First-principles data

La2Zn5Al3 (P-4m2), neutral He interstitial, 30-atom cell, from the pure elements by r²SCAN+SOC (remark: doubtful: it includes the strain energy of another functional's geometry) -> energy of formation 1.9 eV
tetragonal Al<sub>4</sub>Zn<sub>3</sub>La<sub>2</sub>Mg (P-4m2, No. 115), neutral point defect Zn<sub>i</sub>, 30-atom supercell, elemental reference states by PET-OMat-S (machine-learned potential) -> energy of formation 1.3 eV
trigonal AgRbSiF<sub>6</sub> (P312, No. 149), neutral point defect Rb<sub>i</sub>, 27-atom supercell, elemental reference states by r²SCAN -> energy of formation -0.7 eV
WCr2BiO8 (Cmmm), neutral O vacancy (next to 2 Cr), 24-atom cell, from the pure elements by HSE06 (remark: doubtful: it includes the strain energy of another functional's geometry) -> energy of formation 0.6 eV
cubic Ta<sub>2</sub>Zr (Fd-3m, No. 227), neutral point defect Zr<sub>Ta</sub>, 24-atom cell, Zr-rich growth conditions by GGA-PBEsol -> energy of formation 0.6 eV
rhombohedral Cu<sub>3</sub>NiCo<sub>4</sub> (R-3m, No. 166), neutral point defect Ni<sub>Cu</sub>, 32-atom supercell, elemental reference states by r²SCAN -> energy of formation -0.2 eV
trigonal Nb<sub>2</sub>Ta<sub>4</sub>C<sub>3</sub> (P31m, No. 157), neutral point defect Ta<sub>i</sub>, 27-atom supercell, elemental reference states by r²SCAN -> energy of formation 8.6 eV
monoclinic Ni<sub>2</sub>TiTe<sub>3</sub> (P2<sub>1</sub>/m, No. 11), neutral point defect Ti<sub>Ni</sub> (8-fold site), 24-atom supercell, elemental reference states by PET-OMat-S (machine-learned potential) (remark: doubtful: it includes the strain energy of another functional's geometry) -> energy of formation -0.6 eV
monoclinic Al<sub>5</sub>Ga<sub>3</sub>As<sub>8</sub> (Pm, No. 6), neutral point defect V<sub>As</sub> (site 5 of 8), 64-atom supercell, elemental reference states by OFR2 (remark: doubtful: it includes the strain energy of another functional's geometry) -> energy of formation 4.1 eV
ScTaC2 (Pmmn), neutral C vacancy (next to 4 Sc and 2 Ta), 32-atom cell, from the pure elements by r²SCAN -> energy of formation 0.9 eV
tetragonal SnGaZn<sub>2</sub>Pd<sub>4</sub> (P4/mmm, No. 123), neutral point defect Sn<sub>Pd</sub>, 32-atom supercell, elemental reference states by r²SCAN -> energy of formation 2.4 eV
tetragonal Ag<sub>3</sub>Sc<sub>2</sub> (I4/mmm, No. 139), neutral point defect V<sub>Sc</sub>, 25-atom cell, Sc-rich growth conditions by r²SCAN+D3(BJ)-ATM+SOC (remark: doubtful: it includes the strain energy of another functional's geometry) -> energy of formation 2.4 eV
tetragonal MnCuTlSe<sub>2</sub> (I-4m2, No. 119), neutral point defect V<sub>Cu</sub>, 25-atom supercell, elemental reference states by optB88-vdW (remark: not the ground state; doubtful: it includes the strain energy of another functional's geometry) -> energy of formation -0.1 eV
tetragonal strontium aluminum niobate (Sr<sub>2</sub>AlNbO<sub>6</sub>) (I4/m, No. 87), neutral point defect V<sub>Sr</sub>, 40-atom supercell, elemental reference states by SevenNet-l3i5 (machine-learned potential) -> energy of formation 8.0 eV
MgAu2O4 (C2/c), neutral Au-on-Mg antisite, 28-atom cell, from the pure elements by r²SCAN -> energy of formation 6.6 eV
trigonal Al<sub>6</sub>RuSi<sub>2</sub> (P31m, No. 157), neutral point defect Al<sub>Si</sub>, 27-atom supercell, elemental reference states by HSE06 (remark: doubtful: it includes the strain energy of another functional's geometry) -> energy of formation 0.5 eV